Calculated properties

ScAgC2 (P4/nmm), at 2 GPa by DFT-LDA → electronic DOS in a window of about ±0.2 eV centered on the Fermi energy 0.208 states/eV per atom